First-principles data

Calculations on a-Hf25.1Y9.2Al5.6O35.5N24.6 with r2SCAN with HSE06's shift (remark: a learned potential made the glass) yield a calculated Tauc gap of 3.55 eV and a n (λ = 633 nm) of 2.297. Calculations on amorphous Ge41As28Te31 with r2SCAN with HSE06's shift (remark: a learned potential made the glass; this method failed a lab check: Tauc gap, between like materials) yield a calculated Tauc gap of 0.427 eV.